Calculated properties

WC gives B2 AuZn in Pm3̄m an electronic density of states near the Fermi level (within about 0.4 eV) of 0.234 states/eV per atom.

GGA-PBE predicts that C_N (next to 6 W) in hexagonal TaW₂Mo₂N₅ in P6̄m2 (doped with 20% carbon) has an electronic density of states near the Fermi level (within about 0.4 eV) of 0.437 states/eV per atom.

GGA-PBEsol predicts that Ti_Hf in rhombohedral Hf₂CN in R3̄m (doped with 25% titanium) has an electronic density of states near the Fermi level (within about 0.4 eV) of 0.255 states/eV per atom.

r2SCAN+D3(BJ) predicts that B_C in orthorhombic Si₂CGe in Pmn2₁ (doped with 12.5% boron) has an electronic density of states near the Fermi level (within about 0.4 eV) of 0.079 states/eV per atom.

r2SCAN meta-GGA gives orthorhombic ordered Na₀.₅Li₀.₅Ba₂.₅Ca₀.₅N in Amm2 an electronic density of states near the Fermi level (within about 0.4 eV) of 0.687 states/eV per atom.

GGA-PBE gives V_Zr[0] in C49 zirconium disilicide (supercell size: 30 atoms) an electronic density of states near the Fermi level (within about 0.4 eV) of 0.247 states/eV per atom.

GGA-PBEsol gives Al substituting for Ge in GeSiCSn in P63mc (1 in 8) an electronic density of states near the Fermi level (within about 0.4 eV) of 0.111 states/eV per atom.

revPBE gives trigonal Sc₂AlRu₃ in P3̄m1 an electronic density of states near the Fermi level (within about 0.4 eV) of 0.860 states/eV per atom.

DFT-LDA gives I substituting for Te (next to 3 V) in WVS2Te2 in P3m1 (1 in 8) (remark: doubtful) an electronic density of states near the Fermi level (within about 0.4 eV) of 0.370 states/eV per atom and a spin polarisation near the Fermi level of -9.97 %.

GGA-PBE predicts that In substituting for Si (site 3 of 3) in Mo2Si3C5 in R3m (1 in 12) has an electronic density of states near the Fermi level (within about 0.4 eV) of 0.345 states/eV per atom.

optB88-vdW gives Pt substituting for Cu in theta-Al2Cu in I4/mcm (12.5% Pt) an electronic density of states near the Fermi level (within about 0.4 eV) of 0.363 states/eV per atom.

GGA-PBEsol gives rhombohedral CdGePAs in R3m an electronic density of states near the Fermi level (within about 0.4 eV) of 0.363 states/eV per atom.